DFT results

aqueous conversion of [MoO2(C3H5O3)(OH)(H2O)] (distorted octahedral, singlet, ligand bound by 1 alcohol O and 1 carboxyl O, protonated at carboxyl O) to [MoO(C3H4O3)(OH)2(H2O)] (octahedral, singlet, ligand bound by 1 alcohol O and 1 carboxyl O), balanced by liquid water; ligand, in any protonation state: L-lactate by PBE0-D3(BJ)/SMD//B3LYP-D4 with no outer waters (remark: not checked against measurements) → standard Gibbs energy change (ΔG°, 25 °C) 7.7 kJ mol⁻¹